the study of a defect (r2SCAN, against HSE06's band edges) run on Cu2HgSnSe3S (space group Cm), Zn interstitial finished: defect formation energy (DFE) with EF at the center of the band gap, under defect-favoring growth conditions = 1.49 eV, interstitial formation energy at mid-gap (elemental reference) = 0.23 eV
the study of a defect (r2SCAN+rVV10, against HSE06's band edges) run on AgGaTeSe (space group I212121), interstitial H finished: defect formation energy (DFE) with EF at the center of the band gap, under defect-favoring growth conditions = 1.54 eV
the study of a defect (r2SCAN, against HSE06's band edges) run on Y3AlO6 (space group Cmc21), Cu interstitial finished: defect formation energy (DFE) with EF at the center of the band gap, under defect-favoring growth conditions = 3.16 eV, Cu_i formation energy (EF at midgap, elemental Cu reference) = 3.16 eV
the study of a defect (r2SCAN, against HSE06's band edges) run on CdZnGe2P4 (space group I-4), N substituting for P finished: defect formation energy (DFE) with EF at the center of the band gap, under defect-favoring growth conditions = 1.80 eV, defect formation energy at mid-gap on the lowest-energy site under the most favorable growth conditions = 1.80 eV
the study of a defect (r2SCAN+rVV10, against HSE06's band edges) run on MgHg3Se4 (space group P-43m), Na interstitial finished: defect formation energy (DFE) with EF at the center of the band gap, under defect-favoring growth conditions = -0.11 eV, interstitial formation energy at mid-gap (elemental reference) = -1.89 eV
the study of a defect (r2SCAN, against HSE06's band edges) run on Al2SnO5 (space group Cmcm), Ni substituting for Al finished: defect formation energy (DFE) with EF at the center of the band gap, under defect-favoring growth conditions = 0.87 eV
the study of a defect (r2SCAN+rVV10, against HSE06's band edges) run on MgIn2SnAs4 (space group I-42m), Ge substituting for As finished: defect formation energy (DFE) with EF at the center of the band gap, under defect-favoring growth conditions = 1.33 eV
the study of a defect (r2SCAN, against HSE06's band edges, with one trapped carrier's self-interaction removed) run on MgZn2S3 (space group Cmc21), Na interstitial finished: defect formation energy (DFE) with EF at the center of the band gap, under defect-favoring growth conditions = 0.75 eV, interstitial formation energy at mid-gap (elemental reference) = -0.27 eV
the study of a defect (r2SCAN, against HSE06's band edges) run on orthorhombic inverse perovskite Ca3SiO (space group Pnma), H interstitial finished: defect formation energy (DFE) with EF at the center of the band gap, under defect-favoring growth conditions = 1.01 eV
the study of a defect (r2SCAN, against HSE06's band edges) run on 14H-carborundum, Li interstitial finished: defect formation energy (DFE) with EF at the center of the band gap, under defect-favoring growth conditions = 1.16 eV, interstitial formation energy at mid-gap (elemental reference) = 0.99 eV
the study of a defect (r2SCAN, against HSE06's band edges, with one trapped carrier's self-interaction removed) run on Sr4Ti3O10 (space group I4/mmm), Si substituting for Ti finished: defect formation energy (DFE) with EF at the center of the band gap, under defect-favoring growth conditions = 1.47 eV
the study of a defect (r2SCAN, against HSE06's band edges) run on Lu2O2(O2) (space group C2/m), Li interstitial finished: defect formation energy (DFE) with EF at the center of the band gap, under defect-favoring growth conditions = 1.44 eV, interstitial formation energy at mid-gap (elemental reference) = -1.64 eV
the study of a defect (r2SCAN+rVV10, against HSE06's band edges) run on SrSI (space group C2/m), P on S's site finished: defect formation energy (DFE) with EF at the center of the band gap, under defect-favoring growth conditions = 3.79 eV
the study of a defect (r2SCAN, against HSE06's band edges) run on YTa3N6 (space group P21/m), Fe interstitial finished: defect formation energy (DFE) with EF at the center of the band gap, under defect-favoring growth conditions = 1.24 eV, interstitial formation energy at mid-gap (elemental reference) = 0.94 eV
the study of a defect (r2SCAN, against HSE06's band edges) run on Ca2MgO3 (space group P-3m1), native O interstitial finished: defect formation energy (DFE) with EF at the center of the band gap, under defect-favoring growth conditions = 2.43 eV, interstitial formation energy at mid-gap (elemental reference) = 1.33 eV
the study of a defect (r2SCAN, against HSE06's band edges, with one trapped carrier's self-interaction removed) run on dimagnesium tricarbide (space group Pnnm), H interstitial finished: defect formation energy (DFE) with EF at the center of the band gap, under defect-favoring growth conditions = 1.53 eV
the study of a defect (r2SCAN+rVV10, against HSE06's band edges) run on MgZnSn2As4 (space group I-4), O interstitial finished: defect formation energy (DFE) with EF at the center of the band gap, under defect-favoring growth conditions = 3.18 eV, interstitial formation energy at mid-gap (elemental reference) = -1.47 eV
the study of a defect (r2SCAN, against HSE06's band edges) run on Sn2GeSi (space group I-42d), N interstitial finished: defect formation energy (DFE) with EF at the center of the band gap, under defect-favoring growth conditions = 3.68 eV, interstitial formation energy at mid-gap (elemental reference) = 1.43 eV
the study of a defect (r2SCAN, against HSE06's band edges) run on Ir3Si5 (space group P21/c), Fe substituting for Ir finished: defect formation energy (DFE) with EF at the center of the band gap, under defect-favoring growth conditions = 0.13 eV
the study of a defect (r2SCAN, against HSE06's band edges) run on Ag2ZnIn2S5 (space group Cm), C interstitial finished: defect formation energy (DFE) with EF at the center of the band gap, under defect-favoring growth conditions = 3.85 eV, interstitial formation energy at mid-gap (elemental reference) = 3.85 eV
the study of a defect (r2SCAN, against HSE06's band edges, with one trapped carrier's self-interaction removed) run on Pb3TiO5 (space group P21), K substituting for Pb finished: defect formation energy (DFE) with EF at the center of the band gap, under defect-favoring growth conditions = -0.01 eV
the study of a defect (r2SCAN, against HSE06's band edges) run on Ag3Sn2Ge3P6 (space group I-43m), N interstitial finished: defect formation energy (DFE) with EF at the center of the band gap, under defect-favoring growth conditions = 2.64 eV, interstitial formation energy at mid-gap (elemental reference) = 1.61 eV
the study of a defect (r2SCAN, against HSE06's band edges) run on orthorhombic iron ditelluride, Ag substituting for Fe finished: defect formation energy (DFE) with EF at the center of the band gap, under defect-favoring growth conditions = 1.43 eV
the study of a defect (r2SCAN, against HSE06's band edges, with one trapped carrier's self-interaction removed) run on Sr2ZnS3 (space group Pnma), Ag substituting for Zn finished: defect formation energy (DFE) with EF at the center of the band gap, under defect-favoring growth conditions = -0.34 eV
the study of a defect (r2SCAN, against HSE06's band edges) run on CuAu-ordered InGaP2, Co substituting for Ga finished: defect formation energy (DFE) with EF at the center of the band gap, under defect-favoring growth conditions = 1.19 eV
the study of a defect (r2SCAN, against HSE06's band edges) run on CuGaSeS (space group I212121), Fe substituting for Ga finished: defect formation energy (DFE) with EF at the center of the band gap, under defect-favoring growth conditions = 0.17 eV
the study of a defect (r2SCAN, against HSE06's band edges) run on PbS2 (space group I4/mcm), interstitial Zn finished: defect formation energy (DFE) with EF at the center of the band gap, under defect-favoring growth conditions = 2.40 eV, interstitial formation energy at mid-gap (elemental reference) = 0.44 eV
the study of a defect (r2SCAN, against HSE06's band edges) run on NdIO5 (space group C2/c), O vacancy finished: defect formation energy (DFE) with EF at the center of the band gap, under defect-favoring growth conditions = 0.77 eV, defect formation energy at mid-gap on the lowest-energy site under the most favorable growth conditions = 0.74 eV
the study of a defect (r2SCAN, against HSE06's band edges) run on kyanite (Al2SiO5), P interstitial finished: defect formation energy (DFE) with EF at the center of the band gap, under defect-favoring growth conditions = 7.70 eV, interstitial formation energy at mid-gap (elemental reference) = 7.70 eV
the study of a defect (r2SCAN, against HSE06's band edges, with one trapped carrier's self-interaction removed) run on Ca4Ta6O19 (space group I23), Na interstitial finished: defect formation energy (DFE) with EF at the center of the band gap, under defect-favoring growth conditions = -1.78 eV, Na_i formation energy (EF at midgap, elemental Na reference) = -2.71 eV
the study of a defect (r2SCAN, against HSE06's band edges) run on In3GaO6 (space group Ia-3), Zn interstitial finished: defect formation energy (DFE) with EF at the center of the band gap, under defect-favoring growth conditions = 0.18 eV, interstitial formation energy at mid-gap (elemental reference) = -0.39 eV
the study of a defect (r2SCAN, against HSE06's band edges) run on alpha-quartz silicon(IV) oxide (space group P3221), Ag interstitial finished: defect formation energy (DFE) with EF at the center of the band gap, under defect-favoring growth conditions = 2.75 eV, Ag_i formation energy (EF at midgap, elemental Ag reference) = 2.75 eV